First-principles data

According to PBEsol on r²SCAN+rVV10 geometries, a short-circuited TiN(111)/Hf$_{0.5}$Zr$_{0.5}$O$_2$(001)/TiN(111) capacitor with a polar Pca2_1 film and Ti-terminated electrodes (8 cation planes thick, ordered alloy, rock-salt TiN strained to fit the film, abrupt single-domain model, polarization counted from cubic fluorite, with Hf in place of all the outermost cations at its top interface, polarized away from the top interface) (remark: the same calculation in HSE06 missed its lab check; the film became distorted at an interface) has an E$_C$ − E$_F$ at the interface that the polarisation points away from of 0.69 eV, an E$_C$ − E$_F$ at the interface that the polarisation points towards of 0.32 eV, a Φ$_p$ (P pointing away from the interface) of 3.32 eV and a hole barrier height for polarization directed toward the interface of 3.69 eV.